First-principles data

1. Y3TiO6 (space group R3): hybrid DFT (HSE06) cell volume per atom 13.3 A^3/atom
2. Sr₆TaO₈ (space group Fm-3m), sodium on the strontium site, site fraction 1/12: DFT (PBEsol) energy of substitution 0.21 eV
3. (100) TaGeSb surface (space group P4/nmm), 7.4 Å thick layer: HISS+SOC (remark: doubtful: it includes the strain energy of another functional's geometry) specific surface energy 1.73 J m-2
4. CaZn₄Si₃ (space group P4/mmm), neutral silicon self-interstitial, 32-atom supercell, elemental reference states: DFT (r2SCAN) formation energy E_f 2.86 eV